Simulation summary

At the r2SCAN+rVV10 level, HgTlSi7As (P3m1) shows a magnetization M of 0.0 μB/atom. According to r2SCAN+rVV10, yttrium oxyhydroxide (Pm) has a magnetization M of 0.0 μB/atom. According to r²SCAN, Cs3BiF6 (P2_1/c) has a magnetization M of 0.0 μB/atom. At the HSE06 level, LiY2AsSe2 (P-3m1) shows a magnetization M of 0.0 μB/atom. According to r2SCAN+rVV10, KNbI3 (C2/m) has a magnetization M of 0.0 μB/atom. At the r²SCAN level, MgTaO3(OH) (Pm) shows a magnetization M of 0.0 μB/atom. At the HSE06 level, Ba2PdO2 (I4/mmm) shows a magnetization M of 0.0 μB/atom. At the r²SCAN level, Li11BiO8 (P-3m1) shows a magnetization M of 0.0 μB/atom. According to r2SCAN+U, NiCoMoO6 (P312) has a magnetization M of 0.3 μB/atom. According to r²SCAN, rubidium hexafluoroantimonate (P4_2/mcm) has a magnetization M of 0.0 μB/atom. At the r²SCAN level, Li2CoH7 (P4_2nm) shows a magnetization M of 0.0 μB/atom. According to PBE, K2NiCoF6 (P4/mmm) has a magnetization M of 0.0 μB/atom. At the r²SCAN level, MnCr4VS8 (Pm) (remark: the magnetic order is undecided) shows a magnetization M of 0.0 μB/atom. At the r2SCAN+rVV10 level, Li2BeGeO4 (C222_1) shows a magnetization M of 0.0 μB/atom. At the r2SCANh level, Ag3F8 (P-1) shows a magnetization M of 0.0 μB/atom. According to r²SCAN, LiFeNiGe (F-43m) has a magnetization M of 0.0 μB/atom. According to r2SCAN+U, Hg2MnF6 (I4/m) has a magnetization M of 0.0 μB/atom. According to r²SCAN, Ba2FeOsO6 (R-3m) has a magnetization M of 0.0 μB/atom. According to r²SCAN, Ba3Ti2Tc2O11 (Cmm2) has a magnetization M of 0.0 μB/atom. At the r2SCAN+rVV10 level, AgIn5Po8 (P-42m) shows a magnetization M of 0.0 μB/atom. At the r2SCAN+D4 level, Li2Cd(CO3)2 (R-3) shows a magnetization M of 0.0 μB/atom. At the r²SCAN level, CaGd2O4 (Cmcm) shows a magnetization M of 0.0 μB/atom. According to r²SCAN, SiB4O8 (R3) has a magnetization M of 0.0 μB/atom. At the HSEsol level, MgAl2Sb2Te (Imm2) shows a magnetization M of 0.0 μB/atom. At the PBE level, K2FeIO6 (Fm-3m) shows a magnetization M of 0.0 μB/atom. According to r²SCAN, Na2Sr(SO4)2 (R-3m) has a magnetization M of 0.0 μB/atom. According to r2SCAN+rVV10, Zn4MnN4F (I-4) has a magnetization M of 0.2 μB/atom. According to r²SCAN, magnesium silver antimonide (I-4c2) has a magnetization M of 0.0 μB/atom. At the r²SCAN level, Be3Ti5Ta2N9 (R3m) shows a magnetization M of 0.0 μB/atom. At the HSE06 level, Ba12Ho7AlO24 (R-3) (remark: 4f moments left out) shows a magnetization M of 0.0 μB/atom. At the r²SCAN level, KClF2 (P4/mmm) shows a magnetization M of 0.0 μB/atom. According to r²SCAN, Sc2MgH6 (P-3m1) has a magnetization M of 0.0 μB/atom.